Computed values

| Formula | Method | Remark | Gibbs adsorption energy within the harmonic approximation at 200 °C and 10 Pa [eV] | Gibbs adsorption energy within the harmonic approximation at 300 °C and 10 Pa [eV] | Gibbs adsorption energy within the harmonic approximation at 400 °C and 10 Pa [eV] |
|---|---|---|---|---|---|
| BH2OH on the (321) surface of molybdenum | rev-vdW-DF2 | this method missed its lab check on binding energies | -0.85 | -0.58 | -0.32 |